formula, space group, theory, result, experimental value
Cs3AsO4, Cm, DFT-r2SCAN, density 4.65 g/cm³; cohesive energy 3.86 eV/atom, -
Th2Si, I4/m, DFT-r2SCAN, density 9.99 g/cm³; energy above competing phases 13 meV/atom; cohesive energy 6.07 eV/atom; states at Fermi level 0.63 per eV per atom, -
CaHg2TiF6, Fm-3m, r2SCAN+rVV10, density 6.35 g/cm³; energy above competing phases 165 meV/atom; cohesive energy 4.38 eV/atom, -
Sc2SnB2, R-3m, DFT-r2SCAN, density 5.08 g/cm³; cohesive energy 5.48 eV/atom; states at Fermi level 0.588 per eV per atom, -
CsCaP, P4/nmm, r2SCAN+rVV10, density 3.31 g/cm³; energy above competing phases -103 meV/atom; cohesive energy 3.19 eV/atom, -
Ti2O3F2, Cmmm, DFT-r2SCAN, density 3.39 g/cm³; energy above competing phases 18 meV/atom; cohesive energy 6.25 eV/atom, -
Zn3Al2Sb2Te3, P1, r2SCAN+rVV10, density 5.08 g/cm³; energy above competing phases 46 meV/atom; cohesive energy 2.93 eV/atom, -
Hg3Se2Cl2, I213, r2SCAN+rVV10, density 7.42 g/cm³; energy above competing phases -61 meV/atom; cohesive energy 2.05 eV/atom, "density = 7.65 g/cm³ (cubic, X-ray density)"